triclinic ScPd4Au5 in P-1 by GGA-PBEsol → elastic Debye temperature 247.0 K
AlB2-type zirconium diboride in P6/mmm, (10-11) surface plane, film 10.8 angstroms in thickness by GGA-PBEsol → work function 4.17 eV; vs measured: ZrB2 (P6/mmm): work function 3.7 eV (probably effective work function, type uncertain, thermionic emission)
monoclinic Sr2Ag2In in C2/c by HSE12s → density of states within about 0.2 eV of the Fermi level 0.547 states/eV per atom
CeZnPO in R-3m by GGA-PBEsol → density of states within about 0.4 eV of the Fermi level 1.549 states/eV per atom, spin polarisation near the Fermi level 71.32 %, largest spin moment on one atom 0.753 μB
trigonal ScGa2Al3N6 in P3m1, P replacing N (site 4 of 6), sublattice concentration 1/18 by MACE-MPA-0 (machine-learned potential) → substitution energy 2.54 eV
tetragonal Mo3Cr in P4/mmm by PET-OMat-S (machine-learned potential) → lowest optical phonon at the zone centre (negative if imaginary) 135.2 cm⁻¹
tetragonal CaCoNiSi2 in I-4m2 by HSE → density of states within about 0.2 eV of the Fermi level 0.494 states/eV per atom
AlGeTe3, Bi replacing Ge in a sheet, sublattice concentration 1/4 by r²SCAN → work function 5.36 eV
tetragonal RhCo2Ni3Al6 in P4/mmm by r2SCAN+rVV10 → density of states within about 0.4 eV of the Fermi level 0.366 states/eV per atom, spin polarisation near the Fermi level 9.92 %, largest spin moment on one atom 0.815 μB
La4Te7 in Cmm2, I substituting for Te (5-fold site), 1 in 21 by BEEF-vdW (remark: doubtful: it includes the strain energy of another functional's geometry) → substitution energy -0.02 eV
Au2BrI in P42cm, sheet, 4 layers by optB88-vdW → cleavage energy 0.37 J/m2
tetragonal Ta3Mo5 in I4/mmm by GGA-PBEsol → density of states within about 0.2 eV of the Fermi level 0.519 states/eV per atom, shear modulus (Hill average) 109.0 GPa, Young's modulus (Hill average) 286.4 GPa, elastic constant C11 390.4 GPa, elastic constant C12 215.3 GPa, elastic constant C13 161.9 GPa
monoclinic Sc3BiS6 in P2_1/m by DFT-LDA → hole mass (harmonic mean over directions) 0.761 m_e
Cs3RbSn4Bi4 in Cm by r²SCAN → volume 43.4 Å³/atom
trigonal MgZrSb2 in P-3m1, (10-10) surface plane, film 10.6 angstroms in thickness by r²SCAN → surface energy 0.81 J/m2
GdPt2Ge2 in P4/nmm, (100) surface, 6.4 Å film by HSE → work function 4.25 eV
rock-salt scandium phosphide in Fm-3m, Te replacing P, sublattice concentration 1/27 by r2SCAN+SOC → density of states within about 0.4 eV of the Fermi level 0.119 states/eV per atom
Zr4GaSi in I422 by r²SCAN → lattice constant a 6.662 Å, lattice constant c 5.375 Å, density 6.441 g/cm³, mean distance to the nearest neighbour 2.799 Å, mean distance from Zr to its 15 nearest neighbours 3.241 Å
tetragonal ZrCo4P2 in P4_2/mnm, (001) surface plane, film 7.0 angstroms in thickness by HSE (remark: doubtful) → work function 4.38 eV
monoclinic InGaTe3 in P2_1/c, (001) surface plane, film 22.1 angstroms in thickness by r2SCAN+rVV10 → electron affinity 4.36 eV
hexagonal Co2AgAl in P-6m2, (11-20) surface plane, film 8.0 angstroms in thickness by r²SCAN → work function 4.18 eV
tetragonal ZrAg2In in P4mm, (110) surface plane, film 6.8 angstroms in thickness by GGA-PBEsol → work function 4.19 eV
tetragonal RhCo2Ni in I4/mmm, (100) surface plane, film 7.1 angstroms in thickness by GGA-PBEsol → net magnetic moment 1.35 μB/atom
orthorhombic Al2PAs in Pca2_1, neutral antisite Al on the As sublattice, supercell of 32 atoms by HSE → computed widest gap near the Fermi level 0.769 eV, computed gap between filled and empty levels 0.769 eV
hexagonal ZrNb3N4 in P-6m2, P replacing N (next to 6 Nb), sublattice concentration 1/16 by BEEF-vdW → density of states within about 0.4 eV of the Fermi level 0.302 states/eV per atom
hexagonal Hf4AuGeN2 in P-6m2, Ga replacing Au, sublattice concentration 1/4 by r²SCAN (remark: doubtful) → substitution energy 0.10 eV
trigonal YPdTl in P31m, neutral antisite Y on the Pd sublattice (next to 3 Tl and 6 Y), pure-element reservoirs, 27-atom supercell by r2SCAN+SOC (remark: doubtful: it includes the strain energy of another functional's geometry) → formation energy 3.07 eV
rhombohedral RaSnF6 in R-3, (11-20) surface plane, film 11.3 angstroms in thickness by HSE → computed smallest direct gap 7.458 eV
tetragonal BaIn2Te4 in I422, (100) surface plane, film 12.7 angstroms in thickness by HSE → mean distance to the nearest neighbour 2.918 Å, distance between the film's outermost nuclei 11.81 Å, shortest distance between two atoms 2.797 Å
cubic niobium monoxide in Pm-3m, Ce replacing Nb, sublattice concentration 1/12 by GGA-PBEsol → lattice constant a 4.237 Å, mean distance from the doped site to its 4 nearest neighbours 2.246 Å, change in volume per atom 3.294 %
Fe2CoPt5Ni2 in P2/m, neutral Pt vacancy (next to 6 Fe, 2 Ni and 4 Pt), 40-atom cell, from the pure elements by GGA-PBEsol → formation energy 2.19 eV
rhombohedral VZrCN in R-3m by GGA-PBEsol → formation energy -1.06 eV/atom